Compound, Space group, System, Method, Calculated band gap [eV]
monoclinic Hf₄AgIn, C2/m, "(100) face, film thickness 5.8 Å", PBE, 0.0